Simulation summary

HSE06 gives NaKTeO4 (Pmc2_1, No. 26) a calculated band gap of 3.50 eV. r²SCAN+rVV10 gives HfPbS3 (Pnma, No. 62) a net moment of 0.00 μB/atom. r2SCAN gives ScSr2O3F (I4mm, No. 107) a density of 4.57 g/cm³, an energy above competing phases of 22 meV/atom and a cohesive energy of 5.99 eV/atom. r2SCAN predicts that Sc3Mg5Cu5Sn8 (R3m) has an energy of formation of -0.24 eV/atom. r²SCAN+rVV10 gives CuLi4Cl5 (P6_3mc, No. 186) (remark: or more) a hole mass in the heaviest direction of 50 mₑ. r2SCAN predicts that TiGe2O6 (C2, No. 5) has a static permittivity of 6.3. r2SCAN predicts that LiRbSiF6 (P3m1, No. 156) has a density of 2.65 g/cm³ and a cohesive energy of 4.68 eV/atom. r2SCAN predicts that Be2Zr (P6_3/mmc, No. 194) has an energy above competing phases of 18 meV/atom and a states at Fermi level of 0.25 per eV per atom. r²SCAN+D4 predicts that Bi2Po3 (P-3m1, No. 164) has a density of 9.16 g/cm³ and an energy above competing phases of 10 meV/atom. r2SCAN predicts that Th3V2N6 (I4/mmm) has a volume of 13.3 Å³/atom. r2SCAN predicts that BiRhLa (F-43m, No. 216) has a volume of 26.9 Å³/atom. r2SCAN predicts that cesium fluoroborate (F-43m, No. 216) has a net moment of 0.00 μB/atom. HSE06 predicts that H2O (I41md) has a calculated band gap of 7.41 eV. Measurements on H2O (ice, P63/mmc) find an optical gap of 7.4 eV (ultraviolet absorption edge). HSE06 predicts that Sr3H4S5 (P-3m1, No. 164) has a calculated least direct gap of 4.54 eV. r²SCAN+rVV10 gives Pb2SnF6 (P21/m) a volume of 16.4 Å³/atom. r2SCAN gives Zn2Ca3As2H4 (R-3m, No. 166) a density of 3.60 g/cm³, an energy above competing phases of 78 meV/atom and a cohesive energy of 2.90 eV/atom. PBEsol predicts that SrZnC2N4 (I-42d, No. 122) has a volume of 13.5 Å³/atom. r2SCAN gives LiPd2Pb (Fm-3m) a net moment of 0.00 μB/atom. r²SCAN+rVV10 gives strontium bromide (Pnma, No. 62) a net moment of 0.00 μB/atom. a model fitted to full electron-phonon transport (PBEsol, on bands fitted to HSE06's) gives 2H-tungsten sulfoselenide (carriers: holes) a best power factor with holes, as a mean over directions, by a model fitted to full matrix elements of 34 μW/(cm K²). r2SCAN predicts that ordered Mg0.2Zn0.8Ag (C2/m, No. 12) has a net moment of 0.00 μB/atom. HSE06+D3 predicts that ordered SnSe0.5S0.5 (Pmn2_1, No. 31) has a calculated least direct gap of 1.03 eV, a density of 6.01 g/cm³ and an energy above competing phases of 6 meV/atom. anisotropic Eliashberg theory in PBEsol, with spin-orbit coupling predicts that HgBa (Pm-3m, No. 221) has a superconducting temperature by anisotropic Eliashberg theory, with spin-orbit coupling of 0.3 K. HSE06 gives ZnGa2GeO6 (R3) a calculated least direct gap of 4.34 eV, a density of 6.43 g/cm³ and an energy above competing phases of 66 meV/atom.